Calculated properties

Task: estimate the DFT (r2SCAN) result for Ni substituting Si at the Σ3 (111)[1-10] symmetric tilt GB in Fm3̄m fluorite NiSi2 (substituting on the most open Si site, one antisite atom per 0.88 nm²) (remark: not checked against measurements).
Answer: energy of the segregated solute minus that of the solute on a substitutional site in bulk NiSi2 2.26 eV

Task: estimate the RPBE result for Si substituting for Ni at the coincidence interface of Si-terminated NiSi2(111) with Ti-terminated TiN(111) (one antisite atom per 0.88 nm², matched at 7:12 surface cells, rotated by 10.9°, TiN strained by -2.8% and -2.8%) (remark: not checked against measurements; an idealized interface, with no sites tried inside the TiN).
Answer: lowest segregation energy, referenced to a substitutional site in bulk NiSi2 (negative values favour segregation) -0.86 eV